With ωB97M-V/SMD//B3LYP-D4 with no outer waters, we obtain for the Mg(C10H12N2O8)(H2O)²⁻ ion in water solution (distorted octahedral, singlet, ligand bound by 2 amine N and 3 carboxyl O; ligand, in any protonation state: ethylenediaminetetraacetate) an IAO charge on Mg of 1.63 e, an intrinsic atomic orbital charge on the ethylenediaminetetraacetate ligand of -3.57 e, an IAO fragment charge of coordinated H2O of -0.06 e and a highest IAO charge on any H atom of 0.418 e.